Computed values

compound & space group & theory & remark & magnetic moment [μ_B/atom] \\
\hline
Sc$_2$AsTe & P6$_3$/mmc & r²SCAN & - & 0.00 \\
Mg3BeS4 & Pmn21 & r²SCAN & - & 0.00 \\
Zn$_2$CdMgSi$_3$As$_6$S & P1 & r2SCANh & - & 0.00 \\
Sc$_4$Ag$_3$LiS$_8$ & R-3m & r²SCAN & - & 0.00 \\
Ti$_4$LaBa$_3$O$_{12}$ & Im-3m & r²SCAN & - & 0.00 \\
TaCuAg$_2$Se$_4$ & P-42m & r2SCAN+rVV10 & - & 0.00 \\
Mn$_2$TiB$_4$ & Immm & r²SCAN & - & 0.66 \\
TaCdBa$_2$O$_6$ & Fm-3m & r²SCAN & - & 0.00 \\
Ga$_2$InCd$_3$As$_3$S$_3$ & Pmm2 & r²SCAN & - & 0.00 \\
ScAgS$_2$ & P3m1 & r2SCAN+rVV10 & - & 0.00 \\
Bi$_3$Ga$_3$InAs & R3m & r²SCAN & - & 0.00 \\
TiHf$_5$Ba$_2$Ra$_4$O$_{18}$ & P-3m1 & r²SCAN & - & 0.00 \\
SnTa2O6 & C2/c & r2SCANh & - & 0.00 \\
Rb$_{2}$KBi$_{2}$ScS$_{6}$ & P$\bar{3}$m1 & r2SCAN+rVV10 & - & 0.00 \\
Zr(CN2)2 & Pbcn & r2SCAN+rVV10 & - & 0.00 \\
AlGa$_3$As$_4$ & P3m1 & r2SCAN+rVV10 & - & 0.00 \\
Sc$_2$O$_3$ (scandium oxide) & R-3c & HSE & - & 0.00 \\
In2Si2O7 & P41212 & r²SCAN & - & 0.00 \\
PdGe$_2$O$_6$ & P4$_2$/mnm & HSE & - & 0.00 \\
Bi$_2$InK$_2$Rb & Ibam & r2SCAN+rVV10 & - & 0.00 \\
SnV6O8F6 & C2/m & r²SCAN & the magnetic order is undecided & 0.57 \\
NiCo$_4$Fe & P-6 & r²SCAN & - & 1.73 \\
Th3N2 & P-3m1 & r²SCAN & - & 0.00 \\
cubic indium nitride & - & r²SCAN & - & 0.00 \\
GaCdPS & R3m & r2SCANh & - & 0.00 \\
Al$_6$Ca$_2$SrBa$_6$O$_{18}$ & R-3m & r²SCAN & - & 0.00 \\
CdAgPt$_2$ & I4/mmm & r²SCAN & - & 0.00 \\
BiSbAsTe$_3$SI & R3m & r2SCAN+rVV10 & - & 0.00 \\
Ti8N7 & P4/mmm & r²SCAN & the magnetic order is undecided & 0.02 \\
GaBaGeSi$_4$ & Pnma & r²SCAN & - & 0.00 \\
ScTi4Ni4CuGe5 & R3m & HSE & - & 0.00 \\
Al$_2$BaGe$_2$ & I4/mmm & r²SCAN & - & 0.00 \\